## heidornite (Na2Ca3B5O8(SO4)2(OH)2Cl)
DFT (r2SCAN) results
nearest neighbours (H–O): 0.97 Å
nearest neighbours (B–O): 1.36 Å
nearest neighbours (S–O): 1.46 Å
nearest neighbours (H–Cl): 2.20 Å
nearest neighbours (Ca–O): 2.36 Å
nearest neighbours (Na–O): 2.38 Å

## RbNa2AgBr4 in Cmcm
r²SCAN+rVV10 results
nearest neighbours (Ag–Br): 2.65 Å
nearest neighbours (Na–Br): 2.92 Å
nearest neighbours (Rb–Br): 3.35 Å

## Y4Pt3Zn in Imm2
DFT (r2SCAN) results
nearest neighbours (Pt–Zn): 2.62 Å
nearest neighbours (Pt–Pt): 2.85 Å
nearest neighbours (Y–Pt): 2.86 Å

## Ra3Fe2AmO9 in P-3m1
r²SCAN+U results
nearest neighbours (Fe–O): 1.99 Å
nearest neighbours (Am–O): 2.09 Å
nearest neighbours (Ra–O): 2.90 Å

## YCo2Ga2B in P4/mmm
DFT (r2SCAN) results
nearest neighbours (Co–B): 1.97 Å
nearest neighbours (Co–Ga): 2.43 Å
nearest neighbours (Y–B): 2.69 Å

## Tl2FeTiO6 in R3
r²SCAN+U results
nearest neighbours (Ti–O): 1.89 Å
nearest neighbours (Fe–O): 2.00 Å
nearest neighbours (Tl–O): 2.19 Å

## KNa2CeI6 in R3
r²SCAN+U results
nearest neighbours (Ce–I): 3.16 Å
nearest neighbours (Na–I): 3.18 Å
nearest neighbours (K–I): 3.44 Å

## trigonal K2GeF6
DFT (r2SCAN) results
nearest neighbours (Ge–F): 1.81 Å
nearest neighbours (K–F): 2.82 Å

## FrAu3S2 in P-3m1
r²SCAN+rVV10 results
nearest neighbours (Au–S): 2.33 Å
nearest neighbours (Fr–S): 3.79 Å

## BaCu3In3 in Pmmn
DFT (r2SCAN) results
nearest neighbours (Cu–Cu): 2.58 Å
nearest neighbours (Cu–In): 2.72 Å
nearest neighbours (Ba–Cu): 3.16 Å

## LaZnGeF in P4/nmm
DFT (r2SCAN) results
nearest neighbours (Zn–Ge): 2.58 Å
nearest neighbours (La–F): 2.59 Å

## BaCo2S3 in Cmcm
DFT (r2SCAN) results
nearest neighbours (Co–S): 2.23 Å
nearest neighbours (Ba–S): 3.35 Å

## EuMgAg5 in I-4m2
DFT (r2SCAN) results
nearest neighbours (Mg–Ag): 2.73 Å
nearest neighbours (Ag–Ag): 2.80 Å
nearest neighbours (Eu–Ag): 3.12 Å

## La6Bi3TeSe2 in C2/m
r²SCAN+rVV10 results
nearest neighbours (La–Se): 3.11 Å
nearest neighbours (La–Bi): 3.20 Å
nearest neighbours (La–Te): 3.22 Å

## SrMg2CoGa in P4/mmm
DFT (r2SCAN) results
nearest neighbours (Co–Ga): 2.34 Å
nearest neighbours (Mg–Co): 2.45 Å
nearest neighbours (Sr–Mg): 3.39 Å

## K2NaAsCl6 in R-3
r²SCAN+rVV10 results
nearest neighbours (As–Cl): 2.49 Å
nearest neighbours (Na–Cl): 2.71 Å
nearest neighbours (K–Cl): 3.11 Å

## LiAgUCl6 in P-31c
r²SCAN+U results
nearest neighbours (Li–Cl): 2.59 Å
nearest neighbours (U–Cl): 2.64 Å
nearest neighbours (Ag–Cl): 2.77 Å

## WMo3 in Cm
DFT (r2SCAN) results
nearest neighbours (Mo–Mo): 2.73 Å
nearest neighbours (W–Mo): 2.73 Å

## CsAuUS3 in Cmcm
r²SCAN+rVV10 results
nearest neighbours (Au–S): 2.41 Å
nearest neighbours (U–S): 2.73 Å
nearest neighbours (Cs–S): 3.51 Å

## CaAu2Al3 in C2/m
DFT (r2SCAN) results
nearest neighbours (Au–Al): 2.48 Å
nearest neighbours (Ca–Al): 3.13 Å

## C6H8N6O4 in P-1
r²SCAN+rVV10 results
nearest neighbours (H–N): 1.01 Å
nearest neighbours (C–H): 1.09 Å
nearest neighbours (O–N): 1.23 Å
nearest neighbours (C–O): 1.24 Å
nearest neighbours (C–N): 1.33 Å

## Y3ZnIn3 in C2/m
DFT (r2SCAN) results
nearest neighbours (Zn–In): 2.67 Å
nearest neighbours (In–In): 2.87 Å
nearest neighbours (Y–In): 3.13 Å

## La2Cu3ZnAl4 in P-4m2
DFT (r2SCAN) results
nearest neighbours (Cu–Al): 2.48 Å
nearest neighbours (Zn–Al): 2.54 Å
nearest neighbours (La–Al): 3.26 Å

## Rb3NaSi4 in P2_1/c
DFT (r2SCAN) results
nearest neighbours (Si–Si): 2.39 Å
nearest neighbours (Na–Si): 3.05 Å
nearest neighbours (Rb–Si): 3.42 Å

## VW2MnB4 in Pmm2
DFT (r2SCAN) results
nearest neighbours (B–B): 1.82 Å
nearest neighbours (Mn–B): 2.22 Å
nearest neighbours (V–B): 2.26 Å
nearest neighbours (W–B): 2.28 Å

## ZrRhGe in Pnma
DFT (r2SCAN) results
nearest neighbours (Rh–Ge): 2.49 Å
nearest neighbours (Zr–Ge): 2.82 Å

## CuAg2Zn in P4mm
DFT (r2SCAN) results
nearest neighbours (Cu–Zn): 2.50 Å
nearest neighbours (Cu–Ag): 2.70 Å
nearest neighbours (Ag–Zn): 2.74 Å

## Tl2MnCl2F2 in I4/mmm
r²SCAN+U+rVV10 results
nearest neighbours (Mn–F): 2.18 Å
nearest neighbours (Mn–Cl): 2.53 Å
nearest neighbours (Tl–F): 2.98 Å

## Ni3As in I-4
DFT (r2SCAN) results
nearest neighbours (Ni–As): 2.28 Å

## Tl2Pu2HfSe6 in C2/m
r²SCAN+rVV10 results
nearest neighbours (Hf–Se): 2.69 Å
nearest neighbours (Pu–Se): 2.90 Å
nearest neighbours (Tl–Se): 3.23 Å

## Sc3Co6Si2 in Im-3m
DFT (r2SCAN) results
nearest neighbours (Co–Si): 2.36 Å
nearest neighbours (Sc–Co): 2.66 Å

## C15H8F5NO3 in P2_1
r²SCAN+rVV10 results
nearest neighbours (C–H): 1.08 Å
nearest neighbours (C–O): 1.20 Å
nearest neighbours (C–N): 1.28 Å
nearest neighbours (C–F): 1.33 Å
nearest neighbours (C–C): 1.38 Å